Computed values

Crystal	System	Functional	Remark	⁶⁷Zn quadrupolar coupling constant C_Q [MHz]
a-InGaZnO₄ at a low density of 5.53 g/cm³	Zn atom (bonded to 4 O at 1.92 to 2.03 Å) (the higher in coupling of 2 such), defect-free quenched configuration #2	HSE06 on r2SCAN geometries	such values missed their lab check; a learned potential made the glass; the sign means little, as η is near 1	22.9